DFT results

Cl₂ on OH-terminated 4H-SiC(0001), all top-layer Si dangling bonds capped by OH (molecular adsorption, coverage 1.02 nm⁻²) was studied in r²SCAN+rVV10 (remark: an idealized termination), where its closest nonbonded contact between adsorbate Cl and surface O equals 2.64 Å and its largest adsorption-induced change in Cl-Cl bond length equals 0.018 Å. Cl₂/a-SiO₂ (dried surface, strained exposed Si, 1.4 free OH nm⁻²) (molecular adsorption, coverage 0.69 nm⁻²) was studied in r²SCAN+rVV10 (remark: one small patch, and a learned potential made the glass; the surface is metastable, as it has a lower form), where its closest nonbonded contact between adsorbate Cl and surface O equals 2.67 Å and its largest adsorption-induced change in Cl-Cl bond length equals 0.023 Å.